Computed values

[r²SCAN+rVV10] α-cristobalite SiO2(101) with 2.4 OSiMe3 and 2.4 OH per nm², O atom (in a molecule with no bond to the surface; bonded to C and Hf) of intact adsorbed Hf(MeCp)2Me(OMe), coverage 0.61 per nm² (remark: one of several forms of this termination): d(O–C) = 1.39 Å, d(O–Hf) = 1.94 Å, height h above the top non-H atom of the adsorbate-free slab = 0.2 Å
[r²SCAN+rVV10] amorphous Ta2O5 with 4.7 OH per nm², O atom (in C3H8AlO2; bonded to C and Al; accepting an H bond from O) of the adsorbed product of the step O-AlMe(OiPr)* + H2O → O-Al(OH)(OiPr)* + CH4 (earlier: AlMe2(OiPr) monomer binds at O-H and loses Me as CH4), coverage 0.79 per nm² (remark: one small patch, and a learned potential made the glass; the surface is metastable, as it has a lower form; the product may have lower forms): d(O–C) = 1.43 Å, d(O–Al) = 1.73 Å, H···acceptor distance of the hydrogen bond accepted from O = 1.64 Å, height h above the top non-H atom of the adsorbate-free slab = 1.2 Å
[r²SCAN+rVV10] fluorinated monoclinic HfO2(001), with 7.6 bridging F per nm², O atom (bonded to C, and to Hf of the surface) of intact adsorbed CO2, coverage 0.95 per nm² (remark: one of several forms of this termination; the surface is metastable, as it has a lower form): d(O–C) = 1.17 Å, bond length between adsorbate O and surface Hf = 2.43 Å, height h above the top non-H atom of the adsorbate-free slab = 1.0 Å
[r²SCAN+rVV10] adsorbate-free W(110), O atom (bonded to C and Si) of intact adsorbed Si(OEt)4, surface concentration Γ = 0.88 nm⁻² (remark: partly dissociated, with a bond stretched by over 18%; at best metastable, as a reacted form is lower): d(O–C) = 1.43 Å, d(O–Si) = 1.65 Å, height h above the top non-H atom of the adsorbate-free slab = 3.8 Å